Computed values

Formula; Space group; Case; Method; Remark; Result; measured
yttrium orthoaluminate; R32; [0001] axis strained by -3%, remaining dimensions unchanged; PBEsol; -; static k value 18.1; unstrained YAlO3 (Pnma): static permittivity = 15.7 (at 10 GHz)
ScAlN2; P4/mmm; (100)-plane biaxial strain: +3%, cell clamped out of plane; PBE; without LO-TO splitting; highest-frequency Γ mode without LO–TO splitting 553 cm^-1; -
Lu4Ti3O12; R-3; pressure: 4 GPa; r2SCAN; -; "lattice parameter along the a axis 5.360 angstrom; unit-cell parameter c 24.93 angstrom; mass density 8.318 g/cm^3; nearest-neighbor distance averaged over all atoms 1.981 angstrom; smallest first-neighbour distance of oxygen 1.909 angstrom; first-shell O bond distance (max.) 2.197 angstrom"; -
CdI2-type MgI2; P-3m1; -; PBEsol+D3; -; "Hill-averaged shear modulus G_H 12.94 GPa; Young's modulus (Voigt–Reuss–Hill average) 32.37 GPa; second-order elastic constant C11 56.22 GPa; second-order elastic constant C12 15.78 GPa; second-order elastic constant C13 8.92 GPa"; -
Li2AgAl; F-43m; -; PBEsol; without LO-TO splitting; highest-frequency Γ mode without LO–TO splitting 405 cm^-1; -
HfZr3Cu2; P2/m; shear strain of +1.5% between the [001] and [010] directions; PET-OMat-S (machine-learned potential); -; "strain energy 0.721 meV atom⁻¹; shear component of the stress tensor 0.793 GPa"; -
TlInAsBr; Fmmm; biaxially strained by +3% in the (001) plane; PBE; -; "first-shell In bond distance (max.) 3.101 angstrom; out-of-plane strain normal to (001) -2.371 %"; -
IrPt3Si4; Pm; biaxially strained by -1.2% in the (010) plane; r2SCAN; -; "first-shell Ir bond distance (max.) 2.939 angstrom; out-of-plane strain normal to (010) 1.375 %"; -